Simulation summary

Crystal, Symmetry, System, Method, Remark, Result
AuLaSSe, "Amm2, no. 38", at 1 GPa, PBEsol, -, electronic DOS in a window of about ±0.2 eV centered on the Fermi energy 0.211 states/eV per atom; Fermi-surface average of v_F 9.011 10⁵ m/s
PtAl4, "Ccce, no. 68", -, PBE, -, electronic DOS in a window of about ±0.2 eV centered on the Fermi energy 0.369 states/eV per atom
CaFCl, "P63/mmc, no. 194", +2% biaxial strain in the (11-20) plane, PET-OMAD-S (machine-learned potential), -, "ΔE vs. the undeformed cell 2.937 meV atom⁻¹; average in-plane normal stress (+ tensile, − compressive) 1.132 GPa"
PbMoCSn, "P3m1, no. 156", -, PBEsol, -, electronic DOS in a window of about ±0.2 eV centered on the Fermi energy 0.644 states/eV per atom; Fermi-surface average of v_F 4.608 10⁵ m/s
ScInAl2N4, "P2/m, no. 10", -1% biaxial strain in the (001) plane, PET-OMat-S (machine-learned potential), -, V/N 10.1 Å^3/atom
Ni4AgCuSn2, "P4/mmm, no. 123", -0.5% uniaxial strain along [100], PET-OMat-S (machine-learned potential), -, V/N 14.0 Å^3/atom
Zn2SSe, P3m1, "+1.6% biaxial strain in the (0001) plane, other dimensions held", r2SCAN, -, effective mass of electrons 0.16 m_e
AlGaO3, "R3c, no. 161", -, PET-OMAD-S (machine-learned potential), -, B_0 224 GPa
In4ScAl3N8, "Cm, no. 8", -, PBE, -, effective mass of electrons 0.17 m_e
Fe3PdN, Pm-3m, -1.5% biaxial strain in the (001) plane, MACE-MPA-0 (machine-learned potential), -, "ΔE vs. the undeformed cell 4.170 meV atom⁻¹; average in-plane normal stress (+ tensile, − compressive) -4.066 GPa"
Ni3Cu3Sn2, "Pmm2, no. 25", at 4 GPa, PBE, -, unit cell dimension a 4.278 Å; b-axis length 5.385 Å; c lattice constant 4.630 Å; ρ_calc 9.405 g cm⁻³; mean nearest-neighbor separation 2.593 Å; shortest Sn nearest-neighbour distance 2.644 Å
Cd2SeTe, "R3m, no. 160", -, vdW-DF2, -, V/N 36.4 Å^3/atom
PbCaZr2O6, "I-42m, no. 121", -, MS2, -, V/N 13.5 Å^3/atom
Ge3Hf3N8, "P-6, no. 174", -, LDA, -, effective mass of electrons 0.32 m_e
La5Pb3, "P63/mcm, no. 193", -, PET-OMAD-S (machine-learned potential), doubtful: it relaxed to a cell whose proportions differ from the given one's by over 8%, V/N 33.2 Å^3/atom
PbSnSSe, "Amm2, no. 38", -, r²SCAN+rVV10, -, hole effective mass (harmonic mean over directions) 0.166 m_e